C15 TaV2
functional: PBEsol
D(E) averaged from about 0.2 eV below to about 0.2 eV above E_F: 1.492 states/eV per atom